First-principles data

- alpha-gallium nitride, substitutional Be impurity at the Ga site complexed with a substitutional Mn impurity at the Ga site, charge +1, spin 1, about Cs symmetry, nucleus: Be with 3 N at 1.73 Å, part of the defect, 3.43 Å from the atom with the most spin: r2SCAN on HSE06 geometries ⁹Be Fermi contact parameter -0.12 MHz, dipolar hyperfine coupling constant T of ⁹Be (A∥ = a_iso + 2T) -0.29 MHz, beryllium-9 nuclear quadrupole coupling constant (NQCC) 1.77 MHz, N↑ − N↓ in the atom's Voronoi cell 0.006 electrons
- HfSiO4 (I41/amd), F on O's site next to Si on Hf's site, charge -1, atom: Si with 3 O at 1.83 to 1.96 Å, part of the defect: DFT (r2SCAN) ground-state partial charge on silicon from Bader analysis 1.77 e, change in Si Bader charge relative to the perfect crystal -1.42 e
- intermediate of the gas-phase ligand exchange Rh(acac)(cod) + SiCl4 → Rh(cod)Cl + SiCl3OC(CH3)(CHC(CH3)(O)), singlet, with both the old and the new bonds; acac: acetylacetonate, cod: 1,5-cyclooctadiene: ωB97X-D3(BJ) r(Si–O) for the bond made in the reaction 1.68 Å, Mayer bond order of the Si–O bond formed in the reaction 0.99
- Ta3N5 (Cmcm), interstitial Fe, in the growth that favours it most, with chemical potentials relative to the elements of 0 eV for Fe: r2SCAN with HSE06 band edges (remark: a lower state may be missing; not checked against measurements) formation energy at the VBM for charge state +4 -3.57 eV, formation energy at the VBM for charge state +3 -2.95 eV, formation energy at the VBM for charge state +2 -2.20 eV, formation energy at the VBM for charge state +1 -0.72 eV, formation energy at the VBM for charge state 0 1.35 eV, formation energy at the VBM for charge state -2 6.78 eV
- 2H-aluminum nitride, substitutional vanadium impurity at the Al site, net magnetization 1 μB (q = +1), 2 μB (q = 0): HISS (remark: such values missed their lab check) Eem for electron capture at q = +1 (vertical, if radiative) 3.29 eV, vertical photoionization energy for electron emission from charge state 0 5.13 eV, vertical luminescence energy for valence-band hole capture, initial defect charge 0 1.48 eV, E_abs for hole photoemission to the valence band from q = +1 (vertical) 3.32 eV
- a-In–Ga–Zn–O with cation ratio In:Ga:Zn = 10:1:1, O atom (bonded to 2 In, 1 Ga and 1 Zn; 3.33 Å from the defect) at an O vacancy holding two H (charge +2; as one H on metal and a hydroxyl; the missing O was bonded to 3 In and 1 Ga; nearest metals Ga at 1.8 Å, In at 2.2 Å, In at 2.5 Å, In at 2.8 Å and In at 3.6 Å): LAK on r2SCAN geometries (remark: such values missed their lab check; a learned potential made the glass; includes a lasting rearrangement of the glass) ¹⁷O C_Q 1.74 MHz
- Pt at the coincidence interface of Mo(001) with TiN(001), substituting for Mo 1.6 Å from the interface plane, one solute atom per 0.79 nm², matched at 8:9 surface cells, rotated by 45°, TiN strained by -0.7% and -0.7%: DFT (r2SCAN) (remark: not checked against measurements; an idealized interface, with no sites tried inside the TiN) solute binding energy relative to a substitutional site in bulk Mo, negative if bound -1.08 eV
- gas-phase proton-transfer reaction Co(CH2CHCH2)(CO)3 + H2O2 → Co(OOH)(CO)3 + CH3CHCH2: r2SCAN-D4//ωB97X-D3(BJ) (remark: the same calculation in ωB97M-V missed its lab check on activation energies) activation enthalpy ΔH‡ at 298 K for the triplet pathway from isolated reactants 137.0 kJ/mol
- amorphous In-Ga-Zn oxide (In:Ga:Zn = 1:4:1), Zn atom (bonded to 5 O at 1.97 to 2.19 Å), defect-free, quenched sample 4: LAK on r2SCAN geometries (remark: such values missed their lab check; a learned potential made the glass) ⁶⁷Zn quadrupolar coupling constant C_Q 21.0 MHz
- H–I bond scission in adsorbed HI to give adatoms on oxygen-precovered Ru(0001) (11.8 O atoms/nm²), 1.02 nm² of surface per periodic cell: rev-vdW-DF2 (remark: this method missed its lab check on clean surfaces' barriers; any barrier to entering the layer is left out; the saddle is mainly another motion than the bond's breaking) apparent activation barrier, referenced to the gas-phase reactant -0.33 eV
- the gas-phase dissociative ionization e⁻ + Nb(O)HEt2 → Nb(O)Et2⁺ + H + 2 e⁻: CCSD(T)//ωB97X-D3(BJ) (remark: not checked against measurements; some of this molecule's thresholds have a large triples correction) thermochemical reaction threshold ΔE(0 K) 9.50 eV
- gaseous Lu(C11H24N3)(C5H5)2 (C11H24N3 has SMILES CC(C)[N-]C(=NC(C)(C)C)NC(C)C), from the crystal with space group Pbca, 8 formula units per primitive cell, hypothetical packing copied from the Yb analogue: rev-vdW-DF2 molecular dipole moment 4.15 D, average Lu-N bond distance 2.254 Å, average Lu-C bond distance 2.606 Å
- polar orthorhombic (Pca21) Hf0.5Zr0.5O2 with Ba on 6.25% of the cation sites and compensating vacancies on 3.12% of the O sites, (001) film at -2% biaxial strain, one quasi-random Hf15Zr15Ba2O62 cell, lowest unconstrained path found for polarization reversal in 32 formula units: DFT-PBEsol (remark: not checked against measurements; the path passes a structure below both polar states) ferroelectric switching barrier 11.3 meV per formula unit
- hydroxylated β-Ga2O3(010), with 5.8 terminal OH and 5.8 bridging OH per nm², surface Ga atom (bonded to 5 O, and to F of the adsorbate; 1.9 Å below the adsorbate-free surface's top heavy atom; Ga-O 1.88 to 2.12 Å, Ga-adsorbate F 2.06 Å) beside intact adsorbed MoF6, coverage 0.73 per nm²: HSE06 ΔSCF on r2SCAN+rVV10 geometries (remark: its lab check passed, but had no case like this; its calibration, in a metal, may not carry over; at best metastable, as a reacted form is lower; a bond of the surface opens) EB(Ga 2p3/2) (adsorbate-free surface E_vac = 0, calibrated to one experimental line) 1123.27 eV
- pristine bixbyite-type In2O3(111), surface In atom (bonded to 5 O, and to Cl of the adsorbate; 1.1 Å below the adsorbate-free surface's top heavy atom; one of 3 alike) beside reacted HfCl4 (split into Cl3Hf (on In and O) and Cl (on In)), 0.56 nm⁻² coverage: PBEsol ΔSCF on r2SCAN+rVV10 geometries (remark: its lab check passed, but had no case like this; other products may be lower) ΔEB(In 3d5/2) relative to the substrate line 0.43 eV
- O vacancy plus F close to the interface between amorphous SiO2 and a MoS2 monolayer, 1.8 Å from interface 1 on the amorphous SiO2 side: HSE06+D3(BJ) (remark: one site in one model; this method missed its lab check) one third of the trace of the 29Si hyperfine tensor A, atom with the most spin, charge state 0 -1047.8 MHz
- clean TiN(100) surface, ordered monolayer of the phosphonic acid C6H2F5O3P (R-PO(OH)2 → RPO3H* + ½ H2, R = pentafluorophenyl), 3.2 molecules/nm², 2 per cell: BEEF-vdW on rev-vdW-DF2 geometries (remark: not checked against measurements) monolayer formation energy per molecule from the uncoated substrate and the vapor (negative values favorable) -3.09 eV, substrate work function before coating 3.15 eV
- amorphous In-Zn-O with In:Zn = 2:1, O atom (bonded to 3 In and 1 Zn; 3.91 Å from the defect) at an O vacancy (charge +2; the missing O was bonded to 1 In and 3 Zn; nearest metals Zn at 1.9 Å, Zn at 2.3 Å, Zn at 2.4 Å, In at 2.5 Å and In at 3.3 Å): DFT (r2SCAN) (remark: not checked against measurements; a learned potential made the glass; without the cell's charged background, about 0.2 eV higher per unit of positive charge; with the core hole its sign may differ) initial-state oxygen 1s core-electron binding energy minus its mean value in the film without defects 0.60 eV, initial-state contribution to the O 1s binding energy shift, referenced to the same atom with no defect present 0.13 eV
- cleavage of the Si–N bond of the silicon nitride cluster model Si(NH2)3-NH2 by NH3 in aqueous solution, 3 additional explicit water molecules, 1 M etchant, associative mechanism: r2SCAN-D4/SMD//B3LYP-D4 (remark: this method missed its lab check) G(INT3, adduct) − G(separated reactants) at 25 °C 49.2 kJ/mol, relative Gibbs energy of the post-reaction complex (25 °C, separated reactants as zero) -5.2 kJ/mol
- quartz (silica) (P3221), substitutional Zr impurity at the Si site complexed with a substitutional Zr impurity at the Si site, charge -1, spin 1/2, about C1 symmetry, nucleus: O with 1 Si at 1.59 Å and 1 Zr at 1.97 Å, 1.97 Å from the atom with the most spin: DD-PBE0 on HSE06 geometries (remark: a lower, rearranged state exists) a_iso(¹⁷O) -11.2 MHz, anisotropic ¹⁷O hyperfine coupling constant b (A∥ = a + 2b) -2.12 MHz, ¹⁷O quadrupole coupling constant -2.76 MHz, N↑ − N↓ in the atom's Voronoi cell 0.018 electrons
- one substitutional hafnium atom on the molybdenum sublattice 2.3 Å beneath the Mo/Si-terminated (110) facet of tetragonal-phase MoSi2: r2SCAN+rVV10 on rescaled rev-vdW-DF2 geometries (remark: the same calculation in rev-vdW-DF2 missed its lab check on pure metals) E_sub (Hf replacing Mo, solid Hf and Mo as references) 1.02 eV, segregation energy ΔE_seg referenced to a like site 4.6 Å beneath the surface (negative values favour this site) -0.14 eV
- the gas-phase ion-pair formation e⁻ + SnMe3(NiPr2) → SnMe3⁻ + NiPr2⁺ (rearranged) + e⁻: r2SCAN-D4//ωB97X-D3(BJ) (remark: not checked against measurements) thermochemical reaction threshold ΔE(0 K) 5.57 eV
- clean (001) surface of tetragonal, β-Mo2N-structured W2N, ordered monolayer of the thiol C18H38S (R-SH → RS* + ½ H2, R = octadecyl), 5.46 molecules/nm², 1 per cell: rev-vdW-DF2 (remark: not checked against measurements; the uncoated surface has a lower, rebuilt form) monolayer formation energy per molecule from the uncoated substrate and the vapor (negative values favorable) -3.64 eV, energy change per unit area on reaction of the gas with the uncoated surface (negative if energy is released) -19.9 eV/nm²
- reaction Zr(N(CH3)2)3Cp(g) + 4 Al(C2H5)3(g) → ZrAl3(s) + Al(C2H5)2Cp(g) + 3 CH3NCH2(g) + 10 C2H4(g) + 13/2 H2(g): r2SCAN+rVV10//rev-vdW-DF2 (remark: this method missed its lab check, putting depositions too far uphill) reaction energy (electronic) 14.21 eV, ΔG_rxn (200 °C, each gas at 1 bar) 2.63 eV, ΔG_rxn (300 °C, each gas at 1 bar) 0.61 eV, ΔG_rxn (400 °C, each gas at 1 bar) -1.40 eV
- (001) silicon with Hf0.5Zr0.5O2 over an interlayer of SiO2, O atom (bonded to 1 H at 0.98 Å, 1 Zr at 2.25 Å and 2 Hf at 2.27 Å; bonded to the added H; 4.4 Å into the amorphous Hf0.5Zr0.5O2 from the SiO2/Hf0.5Zr0.5O2 interface nearest the channel's upper face) at interstitial H (charge +1; 4.9 Å into the amorphous Hf0.5Zr0.5O2 from the SiO2/Hf0.5Zr0.5O2 interface nearest the channel's upper face) in a stack: hybrid DFT (HSE06) (remark: one small model of the interface) O IAO charge (ground state) -0.77 e
- bare (10-10) facet of hexagonal wurtzite ZnO, Si atom (in Cl3Si; bonded to 3 Cl, and to Zn of the surface) of the adsorbed product of the step Si2Cl6 → SiCl3* + SiCl3* (SiCl3 = trichlorosilyl), 0.75 nm⁻² coverage: HSE06 ΔSCF on r2SCAN+rVV10 geometries (remark: its lab check passed, but had no case like this; the product may have lower forms) EB(Si 2p3/2) (adsorbate-free surface E_vac = 0, calibrated to one experimental line) 107.46 eV
- monoclinic HfO2 (P21/c), Lu on Hf's site next to S on O's site, in its lowest form at each charge: DD-r2SCAN (remark: not checked against measurements) lowest of the three principal elastic dipole components, charge +3, Fermi level pinned to the VBM (positive = lattice dilation) 5.9 eV, elastic dipole tensor, middle principal component, q = +3, EF at VBM, positive if the defect expands the lattice 20.3 eV, largest principal value of the elastic dipole tensor in charge state +3 with the Fermi level at the VBM (positive for lattice expansion) 23.4 eV
- Mo2C (dimolybdenum carbide) (Pbcn), F at a vacancy trap on the Mo sublattice, F coordination: 3 Mo + 1 C, incl. E_f(V_Mo) vs. elemental Mo, F source: HF, H2 released: RPBE on rescaled r2SCAN geometries (remark: not checked against measurements) solution energy E_sol excluding zero-point energy 3.88 eV, zero-point-corrected dissolution energy (zero-point term from r²SCAN) 3.83 eV
- Co (cobalt) (Fm-3m), freestanding NW (wire axis ∥ [110], D = 0.87 nm), resolved by projection on spheres around the atoms, axial current, 300 K, 14 atoms in the 1D unit cell: DFT-PBEsol (remark: a lower magnetic state may have been missed) ballistic conductance fraction at undercoordinated sites 74.0 %
- reaction Sc(N(CH3)2)3* → Sc(CH3NCH2)(N(CH3)2)2* + H* on Al/Sc-terminated Al3Sc(111) precovered with 6.9 CH3 per nm², 2.03 nm² of surface per periodic cell: r2SCAN+rVV10//rev-vdW-DF2 (remark: the same calculation in rev-vdW-DF2 missed its lab check on clean surfaces' barriers) transition-state energy relative to the adsorbed reactant 1.39 eV, apparent activation barrier, referenced to the gas-phase reactant 0.09 eV
- the reaction NbCl5* → NbCl4* + Cl* on Si-terminated NbSi2(10-12) precovered with 3.3 N(CH3)2 per nm², 1.53 nm² cell: harmonic transition-state theory on rev-vdW-DF2 (remark: this method missed its lab check on clean surfaces' barriers; the saddle has no imaginary mode on a rigid slab; the surface itself rearranges; the layer rearranges into a higher form than its reference, and a lower one may exist; the search may have missed a lower arrangement of the layer; may be too fast, as any rise to the separated fragments isn't counted) log10 of the unblocked reaction probability per gas-surface encounter at 300 °C (no blocking by the layer) 0.0
- amorphous Al2O3 with a surface OH density of 7.2 nm⁻², C atom (bonded to 2 H, N and C) of intact adsorbed (3-aminopropyl)triethoxysilane, 0.45 nm⁻² coverage: r2SCAN ΔSCF on r2SCAN+rVV10 geometries (remark: not checked against measurements; one small patch, and a learned potential made the glass; the surface is metastable, as it has a lower form) core-level C 1s binding-energy shift (relative to C bonded to 2 H, N and C in gaseous APTES) 0.30 eV, initial-state part of the C 1s shift (relative to C bonded to 2 H, N and C in gaseous APTES) 1.09 eV, final-state (screening) part of the C 1s shift (relative to C bonded to 2 H, N and C in gaseous APTES) -0.79 eV